With DFT-PBE, we obtain for the ZrTiSi2 (100) surface (Pmn2_1) (3.7 Å film) a mean NN distance of 2.522 Å, a slab thickness between the outermost nuclei of 2.115 Å and a minimum distance between any two atoms of 2.409 Å.
Calculations on the w-BN (11-20) surface (5.1 Å film) with DFT-PBE yield a mean NN distance of 1.466 Å, a slab thickness between the outermost nuclei of 3.732 Å and a minimum distance between any two atoms of 1.421 Å.
With DFT-PBE, we obtain for the (110) surface of Ni2HgSi (P4/mmm) (8.1 Å film) a mean NN distance of 2.435 Å, a slab thickness between the outermost nuclei of 6.750 Å and a minimum distance between any two atoms of 2.274 Å.
Calculations on a two-dimensional structure of InGaSe2 (P3m1) (2 layers) with PBE+D3(BJ) yield a mean NN distance of 2.571 Å, an out-of-plane distance between the outermost atoms of 13.29 Å and an average interlayer distance d of 8.167 Å.
Calculations on the MnCoPd2 (110) surface (Pmmm) (8.9 Å film) with DFT-PBE yield a mean NN distance of 2.568 Å, a slab thickness between the outermost nuclei of 6.788 Å and a minimum distance between any two atoms of 2.401 Å.
With DFT (LDA), we obtain for the Li3Ga2AlO6 (100) surface (C2/m) (8.6 Å film) a mean NN distance of 1.893 Å, a slab thickness between the outermost nuclei of 7.133 Å and a minimum distance between any two atoms of 1.746 Å.
Calculations on the MnSiSb2 (11-20) surface (P3m1) (4.0 Å film) with DFT-PBEsol yield a mean NN distance of 2.548 Å, a slab thickness between the outermost nuclei of 3.043 Å and a minimum distance between any two atoms of 2.505 Å.
With DFT-PBE, we obtain for a (111) film of Cu (about 10 Å thick, with Pd for the outermost Cu) a mean NN distance of 2.559 Å, an out-of-plane distance between the outermost atoms of 8.680 Å and a distance from a substituted site to the nearest host atom in the film of 2.675 Å.
With DFT-PBE, we obtain for the NaCrSSe (11-20) surface (R3m) (3.7 Å film) a mean NN distance of 2.466 Å, a slab thickness between the outermost nuclei of 2.360 Å and a minimum distance between any two atoms of 2.275 Å.
Calculations on a (110) film of BP (about 10 Å thick, with As for the outermost P) with DFT-PBEsol yield a mean NN distance of 1.935 Å, an out-of-plane distance between the outermost atoms of 8.616 Å and a distance from a substituted site to the nearest host atom in the film of 1.996 Å.
With DFT-PBE, we obtain for the Ag2PAs2Br (100) surface (Pmn2_1) (7.4 Å film) (remark: doubtful: the cells may differ in a second way, such as a distortion that only some of them made, so their differences needn't come from the stated change) a mean NN distance of 2.462 Å, a slab thickness between the outermost nuclei of 6.679 Å and a minimum distance between any two atoms of 2.275 Å.
With DFT-PBEsol, we obtain for the Cu4TiS4 (001) surface (I-42m) (5.2 Å film) a mean NN distance of 2.192 Å, a slab thickness between the outermost nuclei of 2.927 Å and a minimum distance between any two atoms of 2.112 Å.